Calculated properties

nickel(II) tellurite(001) surface (space group Pnma, #62) | r2SCAN+U | surface energy σ 0.43 J m⁻²
N6Sb2Zr7 (space group P-3m1, #164) | r2SCAN | ΔEf -1.61 eV per atom
Sc5O (scandium oxide) (space group C2/c, #15) | r2SCAN (remark: the magnetic order is undecided) | net spin moment 0.13 μB per atom
GaAl4As3P2 (space group Cmc21) | HSE06 | ΔEf -0.61 eV per atom
NaO6RhSi2 (space group C2/c, #15) | r2SCAN | mass per unit volume 4.30 g/cm^3 | cohesive energy of the solid 5.64 eV per atom
Ba2N2O2W(001) surface (space group P2_1/c, #14) | r2SCAN | electron affinity (semilocal DFT) 0.02 eV | ionisation energy I at the semilocal level 3.37 eV
NbRh4Zn2Ga (space group P4/mmm) | r2SCAN | computed energy gap 0.00 eV
F48IN8O16P7 (space group Cmmm, #65) | HSE06+D3 | cell volume per atom 12.8 Å^3/atom
NO5SiY3 (space group Cmc2_1, #36) | HSE06 | computed energy gap 4.81 eV
SrLaCuTiO6 (space group P2/c) | r2SCAN | mass per unit volume 6.13 g/cm^3 | ΔE vs. competing phases 15 meV atom⁻¹ | cohesive energy of the solid 5.98 eV per atom | DOS at the Fermi level 0.02 per eV per atom
K2LaNO11Th5(102) surface (space group P2_1/m, #11) | HSE06, as a correction to r2SCAN (remark: a learned potential puts a cut that couldn't be used 0.11 J/m² lower) | EA (HSE06) 0.76 eV | HSE06 ionization potential of the most stable surface 4.70 eV
ZrWMoO8 (space group P21) | r2SCAN+rVV10 | computed energy gap 1.75 eV
TaRe intermetallic (space group Pm-3m, #221) | r2SCAN+rVV10 | ΔEf -0.51 eV per atom
AgNi2CoO6 (space group C2/m) | r2SCAN+U+rVV10 | ΔEf -0.78 eV per atom
Zr3Sn2B4 (zirconium tin boride) (space group P-3m1, #164) | a learned potential, on slabs that it relaxed and DFT didn't | average surface energy of the equilibrium crystal shape from slabs relaxed with a machine-learned potential rather than DFT 1.36 J m⁻² | area fraction of the dominant facet family in the Wulff shape (MLIP-relaxed slabs, no DFT relaxation) 57 % | equilibrium morphology flatness from MLFF-optimised slabs without DFT re-optimisation 2.9 | equilibrium crystal shape (ECS) elongation from MLFF-relaxed slabs without DFT relaxation 1 | sphericity Ψ of the Wulff construction from slabs optimized with a machine-learned interatomic potential and not with DFT 0.77
Y2AgAuO4 (yttrium silver gold oxide) (space group P-6m2, #187) | r2SCAN | G-modulus 29 GPa | modulus of elasticity 81 GPa